compound  symmetry  system  method  formation energy of a vacancy of the most electropositive element [eV]  vacancy-induced Δμ_tot [μ_B]
TiAs  P63/mmc  neutral titanium vacancy (VTi)  r²SCAN  2.33  0.00